DFT results

TaRhAl2 [P4/mmm, No. 123], (110) facet, 8.3 Å thick film / HSEsol (remark: doubtful: it includes the strain energy of another functional's geometry) / specific surface energy 2.34 J m⁻²
ordered SrPb2I5.5Br0.5 [Pm, No. 6] / HSE06 / hole effective mass (harmonic mean over directions) 0.939 m_0
tetragonal SrNbO3, (100) facet, 11.3 Å thick film / r²SCAN / mean NN distance 2.094 Å / film thickness (nucleus to nucleus) 10.48 Å / minimum interatomic distance 1.876 Å
Ca2Pd2Ag [C2/m, No. 12], cadmium-on-silver substitution (CdAg), 1 out of 6 / PET-OMat-S (machine-learned potential) / energy of substitution -0.28 eV